formula, case, theory, remark, result
polar o-phase (Pca21) HfO2 (001) film with 2 layers of metal ions and vacuum on both sides, "polar c axis, OH⁻ groups added to the positive face and H⁺ ions to the negative face, 1 of each per 26 Å² surface cell", LDA on r2SCAN+rVV10 geometries, "not checked against measurements; rough, as the bare film leaves this phase", E_ads per charge pair put on the faces of the bare film by taking up H2O (negative if favourable) -1.313 eV
polar o-phase (Pca21) ZrO2 (111) film with 5 layers of metal ions and vacuum on both sides, "polar axis along c, 1 H2O adsorbed on each surface per 46 Å² cell", r2SCAN+rVV10, this method missed its lab check; includes the effect of the field from its faces' net charge; it may have no barrier to the lower form; only metastable, ΔE_ads per H2O vs. the bare slab (exothermic if negative) -1.669 eV
polar o-phase (Pca21) Hf0.5Zr0.5O2 (111) film with 5 layers of metal ions and vacuum on both sides, "polar axis c, Hf and Zr in alternate planes, at -3% biaxial strain, with 1 × (OH⁻ added on the positive face and H⁺ added on the negative face) per 43 Å² cell", r2SCAN+rVV10, "not checked against measurements; rough, as the bare film leaves this phase", E_ads per charge pair put on the faces of the bare film by taking up H2O (negative if favourable) -1.683 eV